- monoclinic ordered Si$_{0.75}$Ge$_{0.25}$O$_{2}$ in Cm: GGA-PBEsol formation energy per atom -2.48 eV/atom
- TiTaNbRu3 in Amm2, -2.4% biaxial strain in the (010) plane: r²SCAN density of states within about 0.2 eV of the Fermi energy 0.780 states/eV per atom, strain energy 22.11 meV per atom, average in-plane normal stress (+ tensile, − compressive) -9.275 GPa
- orthorhombic Al$_{11}$PtTa$_{4}$ in C222: MACE-MPA-0 (machine-learned potential) formation energy per atom -0.38 eV/atom
- rhombohedral Al$_{2}$GaScLu$_{4}$O$_{12}$ in R3, -1.2% uniaxial strain along [1-100]: GGA-PBEsol strain energy 1.183 meV per atom, applied uniaxial stress (σ > 0 for tension) -2.759 GPa